Ti<sub>3</sub>MnS<sub>6</sub> in #163
functional: DFT (r2SCAN)
mean Bader charge (Mn): 1.27 e
mean Bader charge (Ti): 1.77 e
mean Bader charge (S): -1.09 e

Ga<sub>7</sub>PdBa<sub>2</sub> in #115
functional: DFT (r2SCAN)
mean Bader charge (Ba): 1.22 e
mean Bader charge (Pd): -0.74 e
mean Bader charge (Ga): -0.24 e